- zircon-type ZrSiO4, Y_{Zr}-Y_{Zr} complex, charge -1, spin 1/2, about Cs symmetry, nucleus: O with 1 Si at 1.61 Å, 1 Y at 2.23 Å and 1 Zr at 2.23 Å, 2.97 Å from the atom with the most spin, mean of 2 alike: hybrid DFT (HSE06) (remark: the sign means little, as η is near 1) CQ(¹⁷O) -2.49 MHz, asymmetry parameter of the electric-field-gradient (EFG) tensor 0.91
- quartz (SiO2) (P3221, No. 154), Ir_{Si}, charge -1, spin 1, about C2 symmetry, nucleus: O with 2 Si at 1.59 to 1.61 Å, 4.35 Å from the atom with the most spin, mean of 2 alike: r2SCAN on HSE06 geometries CQ(¹⁷O) -5.03 MHz, net unpaired spin inside the atomic Voronoi polyhedron 0.002 electrons
- m-HfO2, Cu_{i}-Mg_{Hf} complex, charge 0, spin 1/2, about C1 symmetry, nucleus: O with 1 Cu at 1.91 Å, 2 Hf at 2.07 to 2.16 Å and 1 Mg at 2.14 Å, 1.91 Å from the atom with the most spin: r2SCAN on HSE06 geometries CQ(¹⁷O) -3.66 MHz, net unpaired spin inside the atomic Voronoi polyhedron 0.099 electrons
- α-Al2O3 (R-3c), Rh on Al's site, charge +2, spin 1, about C1 symmetry, nucleus: O with 3 Al at 1.91 to 2.08 Å and 1 Rh at 1.94 Å, 1.94 Å from the atom with the most spin: r2SCAN on HSE06 geometries CQ(¹⁷O) -4.11 MHz, net unpaired spin inside the atomic Voronoi polyhedron 0.081 electrons
- ZrHfO4 (Pc, No. 7), O_{i}-W_{Hf} complex, polar orthorhombic phase, Hf and Zr in alternate (001) planes, charge -1, spin 1/2, about C1 symmetry, nucleus: O with 1 W at 2.10 Å, 2 Zr at 2.22 to 2.38 Å and 1 Hf at 2.31 Å, 2.1 Å from the atom with the most spin: hybrid DFT (HSE06) (remark: the sign means little, as η is near 1) CQ(¹⁷O) 1.63 MHz, asymmetry parameter of the electric-field-gradient (EFG) tensor 0.90
- antiferrodistortive TiSrO3, Co_{Ti}, charge -2, spin 3/2, about Ci symmetry, nucleus: O with 1 Ti at 1.81 Å, 1 Co at 2.05 Å and 4 Sr at 2.70 to 2.79 Å, 2.05 Å from the atom with the most spin, mean of 6 alike: r2SCAN on HSE06 geometries (remark: some of the distortion may be the host's own) CQ(¹⁷O) -0.75 MHz, net unpaired spin inside the atomic Voronoi polyhedron 0.050 electrons
- baddeleyite (ZrO2), Nb_{Zr}-C_{O} complex, charge 0, spin 1/2, on the O site with 4 Zr at a mean 2.21 Å, about C1 symmetry, nucleus: O with 3 Zr at 2.15 to 2.27 Å and 1 Nb at 2.23 Å, 2.54 Å from the atom with the most spin: r2SCAN on HSE06 geometries (remark: this charge is never the stable one) CQ(¹⁷O) -1.65 MHz, net unpaired spin inside the atomic Voronoi polyhedron 0.064 electrons
- rutile SnO2 (P42/mnm, No. 136), Mo_{Sn}, charge +1, spin 1/2, about D2h symmetry, nucleus: O with 1 Mo at 1.95 Å and 2 Sn at 2.15 Å, 1.95 Å from the atom with the most spin, mean of 2 alike: r2SCAN on HSE06 geometries CQ(¹⁷O) 3.53 MHz, net unpaired spin inside the atomic Voronoi polyhedron -0.012 electrons
- zircon-type HfSiO4, H_{i}-Y_{Hf} complex, charge +1, spin 1/2, about C1 symmetry, nucleus: O with 1 Si at 1.60 Å and 2 Hf at 2.12 to 2.26 Å, 2.63 Å from the atom with the most spin: DD-PBE0 on HSE06 geometries (remark: the sign means little, as η is near 1) CQ(¹⁷O) -2.47 MHz
- anatase TiO2 (I41/amd), Co on Ti's site, charge -1, spin 2, about Cs symmetry, nucleus: O with 2 Ti at 1.86 to 1.94 Å and 1 Co at 1.99 Å, 1.99 Å from the atom with the most spin, mean of 2 alike: r2SCAN on HSE06 geometries CQ(¹⁷O) -1.68 MHz, net unpaired spin inside the atomic Voronoi polyhedron 0.092 electrons
- periclase (MgO), Ga_{Mg}-Ga_{Mg} complex, charge +1, spin 1/2, about C2v symmetry, nucleus: O with 5 Mg at 2.08 to 2.12 Å and 1 Ga at 2.16 Å, 2.16 Å from the atom with the most spin, mean of 2 alike: r2SCAN on HSE06 geometries (remark: this charge is never the stable one) CQ(¹⁷O) -1.40 MHz, net unpaired spin inside the atomic Voronoi polyhedron 0.073 electrons
- beta-Ga2O3 (C2/m, No. 12), Sr_{Ga}, charge +1, spin 1, on the Ga site with 6 O at a mean 2.00 Å, about Cs symmetry, nucleus: O with 3 Ga at 1.87 to 2.08 Å, 2.36 Å from the atom with the most spin, mean of 2 alike: hybrid DFT (HSE06) (remark: a lower, rearranged state exists; the sign means little, as η is near 1) CQ(¹⁷O) 3.33 MHz, asymmetry parameter of the electric-field-gradient (EFG) tensor 0.94